Simulation summary

crystal	symmetry	system	theory	lowest q = 0 optical phonon frequency ν_opt (minus sign if imaginary) [cm⁻¹]
Zr3SSe3Te2	P3m1	-	r2SCAN+rVV10	20.51
YCuOS	P4/nmm	at 5 GPa	PET-OMat-S (machine-learned potential)	72.35